Computed values

non-crystalline Ga-Zn oxide of metal composition Ga:Zn = 1:2, Zn atom (bonded to 4 O; 3.97 Å from the defect) at interstitial H (charge -1; as H on metal; nearest metals Ga at 1.7 Å, Zn at 1.7 Å, Ga at 2.6 Å, Zn at 2.9 Å and Zn at 3.3 Å) | r²SCAN (remark: not checked against measurements; a learned potential made the glass; usually not the lowest form at this charge; without the cell's charged background, about 0.2 eV higher per unit of positive charge; with the core hole its sign may differ) | initial-state ΔBE(Zn 1s) vs. the Zn mean in the defect-free film: -0.19 eV | initial-state Zn 1s core-level shift (CLS) from the same atom's binding energy in the pristine structure: 0.01 eV